{"compound": "nickel palladium germanide NiPdGe", "space_group": "No. 189", "method": "r²SCAN", "average volume per atom [Å³ per atom]": 13.5}